Computed values

## SnPOF<sub>7</sub> (space group Pbca), vanadium replacing tin
the study of a defect (r2SCAN+rVV10, along one configuration coordinate) results
FWHM of the defect emission band at room temperature: 0.73 eV
HR factor of the defect: 13.2

## Ca<sub>6</sub>Pt<sub>5</sub> (space group C2/m), (20-1) face
r2SCAN results
surface energy σ: 0.75 J/m^2

## CaPbCl<sub>4</sub> (space group C2/m)
r2SCAN+rVV10 results
calculated E<sub>gap</sub>: 4.01 eV

## monoclinic CuMnO<sub>2</sub>
r2SCAN+rVV10 results
surface energy γ of the lowest-energy face in its most stable termination: 0.59 J/m^2

## Sr<sub>2</sub>Sc<sub>2</sub>(B<sub>2</sub>O<sub>5</sub>)(BO<sub>3</sub>)<sub>2</sub> (space group P-1)
r2SCAN results
formation enthalpy: -3.17 eV atom⁻¹

## Ti5GeSb2 (space group I4/mcm), (100) surface
the study of adsorption in HSE06+D4 (starting from r2SCAN's structures) results
HSE06+D4 adsorption energy of hydrogen: -1.35 eV
HSE06+D4 adsorption energy of nitrogen: -3.13 eV
HSE06+D4 adsorption energy difference (H minus N): 1.778 eV

## ordered Ta<sub>0.25</sub>Nb<sub>0.75</sub> (space group Pm-3n)
r2SCAN results
mean atomic volume: 18.5 Å^3/atom

## K<sub>2</sub>SnS<sub>2</sub> (space group P2<sub>1</sub>/c)
r2SCAN+rVV10 results
magnetization M: 0.00 Bohr magnetons per atom